DD-r2SCAN gives a substitutional rhodium impurity at the aluminum site in α-alumina (space group R3̄c) (N↑ − N↓ equivalent to 1 μB at q = -1 and 2 μB at q = -2) (remark: such values missed their lab check) an emission linewidth at 0 K for electron capture by the -1 charge state of 0.81 eV and an emission FWHM at 0 K for hole capture in charge state -2 of 0.73 eV.